We ran r²SCAN+rVV10 on a lone Ni ad-atom on Au(100) (remark: this method missed its lab check on metal adatoms) and found that its adsorption energy referenced to the isolated gas-phase atom (negative if bound) is -3.691 eV.
When a single Co adatom on one layer of pseudomorphic Zn on Cu(100) is calculated with GGA-PBEsol (remark: the same calculation in r2SCAN+rVV10 missed its lab check on metal adatoms; the adatom is metastable, as it's lower once it enters or rearranges the surface; the adatom is partly embedded, or the surface buckles under it; the added element's arrangement is assumed), the adsorption energy referenced to the isolated gas-phase atom (negative if bound) is -3.997 eV.
When a lone Zr ad-atom on Ta(110) is calculated with GGA-PBEsol (remark: the same calculation in r2SCAN+rVV10 missed its lab check on metal adatoms), the adsorption energy referenced to the isolated gas-phase atom (negative if bound) is -6.405 eV.
We ran HSE06+D3(BJ)//r²SCAN+rVV10 on a single Zn adatom on bare MgO(100) (remark: the same calculation in r2SCAN+rVV10 missed its lab check on metal adatoms) and found that its adsorption energy referenced to the isolated gas-phase atom (negative if bound) is -0.314 eV.
When a single Os adatom on Mo(110) is calculated with r²SCAN+rVV10 (remark: this method missed its lab check on metal adatoms), the adsorption energy referenced to the isolated gas-phase atom (negative if bound) is -7.424 eV.
We ran r²SCAN+rVV10 on a lone Sb ad-atom on Ni(111) (remark: not checked against measurements) and found that its adsorption energy referenced to the isolated gas-phase atom (negative if bound) is -4.206 eV.
We ran GGA-PBEsol on isolated Ta_ad on W(110) (biaxial tension, ε = 3%) (remark: the same calculation in r2SCAN+rVV10 missed its lab check on metal adatoms) and found that its adsorption energy referenced to the isolated gas-phase atom (negative if bound) is -8.200 eV.
We ran GGA-PBEsol on a single Ag adatom on Rh(111) (remark: the same calculation in r2SCAN+rVV10 missed its lab check on metal adatoms) and found that its adsorption energy referenced to the isolated gas-phase atom (negative if bound) is -2.789 eV.